B grain boundary diffusion along the Σ9 (221)[1-10] symmetric tilt boundary in fcc Rh was studied in RPBE (remark: the same calculation in r2SCAN missed its lab check), where its segregation energy from its most stable site in bulk Rh (negative if bound) equals -0.91 eV.